formula  symmetry  case  functional  result
Mn3Cu3Se8  R-3m  -  PBEsol+DMFT  largest screened d-shell local moment in the paramagnetic phase 2.938 μ_B; largest equal-time local magnetic moment of any d shell 3.226 μ_B
ordered Sc0.375In0.25Al0.375N  P3m1  neutral V_In center (site 1 of 2), 48-atom cell  r2SCAN+rVV10  net magnetic moment of the simulation cell (spin only) 2.978 μ_B; highest spin magnetic moment among all atomic sites 0.733 μ_B
ordered CsNaSe0.5Te0.5  P4mm  -  mBEEF  volume 37 A^3/atom
HfSn3S7Se  R3m  neutral S vacancy (site 2 of 3), 24-atom cell, from the pure elements  DFT (PBEsol)  E_f 1.3 eV
Y2S2Te  Immm  -  HSE06 hybrid DFT  calculated energy gap 2.6 eV
ordered InAl0.5Ga0.5Se3  P1  -  DFT-LDA  electron effective mass m* 0.13 m_0
CaNi2P4  Fddd  (100)-oriented surface, 5.1 Å film  HSE06 hybrid DFT  calculated energy gap 0.0 eV
CsInBr2  C2/c  (001)-oriented surface, 13.3 Å film  r2SCAN meta-GGA  E_vac − E_VBM 4.6 eV